DFT results

Q: What does DFT-HSE06 give for Hf2Al (Cmcm)?
A: The bulk modulus is 112 GPa.

Q: What does DFT-PBEsol give for TlAgMnSnI6 (R3)?
A: The onset of strong absorption (10 per μm) is 1.915 eV, the reflectance at 589 nm is 34.05 %, the refractive index at 589 nm is 3.553, the extinction coefficient at 589 nm is 0.906, the refractive index at 193 nm is 1.607 and the extinction coefficient at 193 nm is 1.523.